- Cu2 Lu1 Si2 (I4/mmm, no. 139): r2SCAN rms displacement of Lu along c at 298 K 0.081 Å, Lu RMS displacement ⊥ c at 298 K 0.069 Å, rms displacement of Cu along c at 298 K 0.080 Å, Cu RMS displacement ⊥ c at 298 K 0.081 Å, rms displacement of Si along c at 298 K 0.069 Å, Si RMS displacement ⊥ c at 298 K 0.073 Å
- D022 NbPd3 (I4/mmm, no. 139): r2SCAN rms displacement of Nb along c at 298 K 0.065 Å, Nb RMS displacement ⊥ c at 298 K 0.064 Å, rms displacement of Pd along c at 298 K 0.067 Å, Pd RMS displacement ⊥ c at 298 K 0.066 Å
- K2IrCl5·H2O (Pnma, no. 62): r2SCAN root-mean-square displacement of chlorine atoms along a at 298 K 0.171 Å, rms vibrational amplitude of Cl in the b direction at 298 K 0.161 Å, rms displacement of Cl along c at 298 K 0.160 Å
- Gd1 O6 Sb1 Sr2 (P2_1/c, no. 14): r2SCAN root-mean-square displacement of strontium atoms along a at 298 K 0.085 Å, rms vibrational amplitude of Sr in the b direction at 298 K 0.087 Å, rms displacement of Sr along c at 298 K 0.086 Å, root-mean-square displacement of gadolinium atoms along a at 298 K 0.063 Å, rms vibrational amplitude of Gd in the b direction at 298 K 0.062 Å, rms displacement of Gd along c at 298 K 0.064 Å
- Hf1 In3 Sc3 Se8 (R-3m, no. 166): r2SCAN+rVV10 rms displacement of Sc along c at 298 K 0.110 Å, Sc RMS displacement ⊥ c at 298 K 0.091 Å, rms displacement of In along c at 298 K 0.187 Å, In RMS displacement ⊥ c at 298 K 0.164 Å, rms displacement of Hf along c at 298 K 0.104 Å, Hf RMS displacement ⊥ c at 298 K 0.090 Å
- SrGeOS (Pbcm): r2SCAN root-mean-square displacement of oxygen atoms along a at 298 K 0.131 Å, rms vibrational amplitude of O in the b direction at 298 K 0.102 Å, rms displacement of O along c at 298 K 0.086 Å, root-mean-square displacement of sulfur atoms along a at 298 K 0.123 Å, rms vibrational amplitude of S in the b direction at 298 K 0.104 Å, rms displacement of S along c at 298 K 0.088 Å
- Sr5SeS4 (C2/m): r2SCAN+rVV10 root-mean-square displacement of sulfur atoms along a at 298 K 0.092 Å, rms vibrational amplitude of S in the b direction at 298 K 0.092 Å, rms displacement of S along c at 298 K 0.092 Å
- O6 Pt1 Te1 Zn1 (P-31c, no. 163): r2SCAN rms displacement of O along c at 298 K 0.078 Å, O RMS displacement ⊥ c at 298 K 0.072 Å